DFT results

ωB97M-V/C-PCM//B3LYP-D4 gives the aqueous cleavage of the Ge-O bond of GeH(GeH3)2-OH (a cluster model of germanium) by HF2⁻ (1 M etchant, 3 more waters treated explicitly, associative channel) (remark: this method missed its lab check) a G(reactant complex) − G(separated reactants) at 25 °C of 22.9 kJ/mol, a ΔG_TS1 vs. isolated reactants (Ge–F bond making plus 2 H transfers, T = 25 °C) of 48.6 kJ/mol, a free-energy difference at 25 °C (first intermediate, an adduct, minus separated reactants) of 34.2 kJ/mol, a ΔG(separated reactants → TS2) at 25 °C with 2 H transfers in TS2 of 54.8 kJ/mol, a Gibbs energy ΔG of the 2nd intermediate (addition complex) relative to the infinitely separated reactants at 25 °C of 24.9 kJ/mol and a ΔG of the product complex vs. separated reactants (25 °C) of 12.0 kJ/mol.